Calculated properties

PET-OMat-S (machine-learned potential) predicts that Cu3AgTiTe4 (I222) has an isotropic aggregate V_S of 1.855 km s⁻¹ and a Debye temperature Θ_D from the average sound velocity of 210.0 K.

PET-OMAD-S (machine-learned potential) predicts that monoclinic ordered ScAgTiSe3.5S0.5 (Cm) has an isotropic aggregate V_S of 1.978 km s⁻¹ and a Debye temperature Θ_D from the average sound velocity of 234.9 K.

SevenNet-l3i5 (machine-learned potential) gives Zn2Ga2N2SO (Pm) an isotropic aggregate V_S of 3.028 km s⁻¹ and a Debye temperature Θ_D from the average sound velocity of 420.7 K.

PET-OMAD-S (machine-learned potential) predicts that cubic Zr12In2BiSb (Fm-3) has an isotropic aggregate V_S of 2.111 km s⁻¹ and a Debye temperature Θ_D from the average sound velocity of 253.1 K.

EAM (force field) gives cubic Fe12Co3Ni (Pm-3m) an isotropic aggregate V_S of 2.983 km s⁻¹ and a Debye temperature Θ_D from the average sound velocity of 439.4 K.

r²SCAN gives orthorhombic PdPt3Cu2Al2 (Fmm2) an isotropic aggregate V_S of 2.428 km s⁻¹ and a Debye temperature Θ_D from the average sound velocity of 338.7 K.

r²SCAN predicts that rhombohedral Rb2KCu3AsP (R3m) has an isotropic aggregate V_S of 1.443 km s⁻¹ and a Debye temperature Θ_D from the average sound velocity of 163.2 K.

PET-OMAD-S (machine-learned potential) gives monoclinic Pd6In3Sn5 (Cm) an isotropic aggregate V_S of 1.611 km s⁻¹ and a Debye temperature Θ_D from the average sound velocity of 197.8 K.

PBEsol predicts that tetragonal Hf5Mn4Ga (P4/mmm) has an isotropic aggregate V_S of 2.260 km s⁻¹ and a Debye temperature Θ_D from the average sound velocity of 300.6 K.

PBEsol gives tetragonal HfCo2Ga5 (I4/mmm) an isotropic aggregate V_S of 2.838 km s⁻¹ and a Debye temperature Θ_D from the average sound velocity of 389.6 K.

PBEsol gives monoclinic LuScGe2 (Pm) an isotropic aggregate V_S of 2.816 km s⁻¹ and a Debye temperature Θ_D from the average sound velocity of 345.0 K.

PET-OMAD-S (machine-learned potential) predicts that cubic ordered Nb3Te0.5Se0.5 (Pm-3) has an isotropic aggregate V_S of 3.038 km s⁻¹ and a Debye temperature Θ_D from the average sound velocity of 389.8 K.

PET-MAD-S 1.6 (machine-learned potential) gives cubic Ca4Ag16Bi3Sb (P-43m) an isotropic aggregate V_S of 1.463 km s⁻¹ and a Debye temperature Θ_D from the average sound velocity of 177.4 K.

PET-OMat-S (machine-learned potential) gives rhombohedral CoNi5Al9 (R3) an isotropic aggregate V_S of 4.130 km s⁻¹ and a Debye temperature Θ_D from the average sound velocity of 569.0 K.

PET-OMat-S (machine-learned potential) gives triclinic Ba6FeCoC8 (P-1) an isotropic aggregate V_S of 1.794 km s⁻¹ and a Debye temperature Θ_D from the average sound velocity of 214.8 K.

SevenNet-0 (machine-learned potential) gives triclinic ordered Fe3Al1.5In0.5Si3 (P1) an isotropic aggregate V_S of 2.723 km s⁻¹ and a Debye temperature Θ_D from the average sound velocity of 392.3 K.